First-principles data

According to DFT (PBEsol), KNaZn2Sb2 (P-3m1) (remark: without LO-TO splitting) has a maximum zone-center phonon frequency (no LO-TO splitting) of 211 1/cm.
According to rev-vdW-DF2, L21 SnRu₂Zr (biaxial ε∥ = +0.5%, (001) plane) (remark: without LO-TO splitting) has a maximum zone-center phonon frequency (no LO-TO splitting) of 203 1/cm.
At the PET-OMat-S (machine-learned potential) level, PdFe (I4₁/amd) (biaxial ε∥ = +1%, (001) plane) (remark: without LO-TO splitting) shows a maximum zone-center phonon frequency (no LO-TO splitting) of 218 1/cm.
At the PET-OMAD-S (machine-learned potential) level, Sn₂Ag (Fm3̄m) (biaxial ε∥ = -1.6%, (111) plane) (remark: without LO-TO splitting) shows a maximum zone-center phonon frequency (no LO-TO splitting) of 122 1/cm.
At the DFT (PBEsol) level, HfBa₂S₂Se₂ (I4/mmm) (biaxial ε∥ = -1.2%, (001) plane) (remark: without LO-TO splitting) shows a maximum zone-center phonon frequency (no LO-TO splitting) of 387 1/cm.
At the HSE06 hybrid DFT level, RhMn (Pm3̄m) (under biaxial strain of +2.4% in the (110) plane, other dimensions fixed) (remark: without LO-TO splitting) shows a maximum zone-center phonon frequency (no LO-TO splitting) of 207 1/cm.
According to PET-OMat-S (machine-learned potential), CsPN₂ (Fd3̄m) (remark: without LO-TO splitting) has a maximum zone-center phonon frequency (no LO-TO splitting) of 1098 1/cm.
According to r2SCAN meta-GGA, In₂TiLa₅N₂ (I4/mmm) (remark: without LO-TO splitting) has a maximum zone-center phonon frequency (no LO-TO splitting) of 482 1/cm.